1. CrO4Ta (I4_1md): r²SCAN+U (remark: without LO-TO splitting) highest phonon wavenumber at q = 0 (without LO–TO splitting) 858 cm⁻¹
2. ZrCuSiAs-type AsLaOZn (P4/nmm): r²SCANh (remark: without LO-TO splitting) highest phonon wavenumber at q = 0 (without LO–TO splitting) 435 cm⁻¹
3. NaO3 (Imm2): r2SCAN (remark: without LO-TO splitting) highest phonon wavenumber at q = 0 (without LO–TO splitting) 1101 cm⁻¹
4. HfMgN2 (R-3m): r2SCAN (remark: without LO-TO splitting) highest phonon wavenumber at q = 0 (without LO–TO splitting) 663 cm⁻¹
5. BaGdKMo3O12 (C2): r²SCAN+U (remark: without LO-TO splitting) highest phonon wavenumber at q = 0 (without LO–TO splitting) 941 cm⁻¹
6. Al2GeTe (I-42d): HSEsol (remark: without LO-TO splitting) highest phonon wavenumber at q = 0 (without LO–TO splitting) 396 cm⁻¹
7. orthorhombic AlDyO3: r²SCAN+rVV10 (remark: without LO-TO splitting) highest phonon wavenumber at q = 0 (without LO–TO splitting) 750 cm⁻¹
8. Ba4Hf3O10 (I4/mmm): r2SCAN (remark: without LO-TO splitting) highest phonon wavenumber at q = 0 (without LO–TO splitting) 709 cm⁻¹
9. BaNb4O17Ti3 (Cmcm): r²SCANh (remark: without LO-TO splitting) highest phonon wavenumber at q = 0 (without LO–TO splitting) 927 cm⁻¹
10. monoclinic La2O5Si: PBE0 (remark: without LO-TO splitting) highest phonon wavenumber at q = 0 (without LO–TO splitting) 1010 cm⁻¹
11. KLi6TaO6 (R-3m): HSE06 (remark: without LO-TO splitting) highest phonon wavenumber at q = 0 (without LO–TO splitting) 745 cm⁻¹
12. LuRbSe3Zn (Cmcm): r²SCANh (remark: without LO-TO splitting) highest phonon wavenumber at q = 0 (without LO–TO splitting) 240 cm⁻¹
13. Ca4O5Zn (I4): r2SCAN (remark: without LO-TO splitting) highest phonon wavenumber at q = 0 (without LO–TO splitting) 454 cm⁻¹
14. chalcopyrite As2SiZn (I-42d): r²SCAN+rVV10 (remark: without LO-TO splitting) highest phonon wavenumber at q = 0 (without LO–TO splitting) 400 cm⁻¹
15. Li7W5O16 (P1): r²SCAN+U+rVV10 (remark: without LO-TO splitting) highest phonon wavenumber at q = 0 (without LO–TO splitting) 902 cm⁻¹
16. HgMgS4Zn2 (I-4): r²SCANh (remark: without LO-TO splitting) highest phonon wavenumber at q = 0 (without LO–TO splitting) 346 cm⁻¹
17. Al2GaN3 (Cm): r2SCAN (remark: without LO-TO splitting) highest phonon wavenumber at q = 0 (without LO–TO splitting) 792 cm⁻¹
18. O9Sr2V3 (Cc): r²SCAN+U (remark: without LO-TO splitting) highest phonon wavenumber at q = 0 (without LO–TO splitting) 974 cm⁻¹
19. BeP4Si2Zn (I-4): r²SCANh (remark: without LO-TO splitting) highest phonon wavenumber at q = 0 (without LO–TO splitting) 563 cm⁻¹
20. Ca3La2O12Sb2Sr (P1): r²SCANh (remark: without LO-TO splitting) highest phonon wavenumber at q = 0 (without LO–TO splitting) 700 cm⁻¹
21. Cs3F6Y (I4/mmm): r²SCAN0 (remark: without LO-TO splitting) highest phonon wavenumber at q = 0 (without LO–TO splitting) 492 cm⁻¹
22. CdMgSe2 (Pna2_1): HSEsol (remark: without LO-TO splitting) highest phonon wavenumber at q = 0 (without LO–TO splitting) 296 cm⁻¹
23. Ca2O4Sn (Pbam): r²SCANh (remark: without LO-TO splitting) highest phonon wavenumber at q = 0 (without LO–TO splitting) 638 cm⁻¹
24. CaGeTe2 (Pm): HSE06 (remark: without LO-TO splitting) highest phonon wavenumber at q = 0 (without LO–TO splitting) 184 cm⁻¹
25. La2O9W2 (P2_1/c): r2SCAN (remark: without LO-TO splitting) highest phonon wavenumber at q = 0 (without LO–TO splitting) 888 cm⁻¹
26. K2Al2Sb2O7 (P-3m1): r²SCAN0 (remark: without LO-TO splitting) highest phonon wavenumber at q = 0 (without LO–TO splitting) 1025 cm⁻¹
27. AgGaGeSe4 (I-4): r²SCANh (remark: without LO-TO splitting) highest phonon wavenumber at q = 0 (without LO–TO splitting) 281 cm⁻¹
28. Ba3Hf2O7 (I4/mmm): B3LYP (remark: without LO-TO splitting) highest phonon wavenumber at q = 0 (without LO–TO splitting) 657 cm⁻¹
29. stannite-type Ag2S4SnZn: HSE06 (remark: without LO-TO splitting) highest phonon wavenumber at q = 0 (without LO–TO splitting) 345 cm⁻¹
30. Sr2CoSi2O7 (P-421m): r²SCAN+U (remark: without LO-TO splitting) highest phonon wavenumber at q = 0 (without LO–TO splitting) 1010 cm⁻¹
31. AgCd2F5 (Cmcm): r²SCAN0 (remark: without LO-TO splitting) highest phonon wavenumber at q = 0 (without LO–TO splitting) 449 cm⁻¹
32. Gd3O6Y (Ia-3): r2SCAN (remark: without LO-TO splitting) highest phonon wavenumber at q = 0 (without LO–TO splitting) 571 cm⁻¹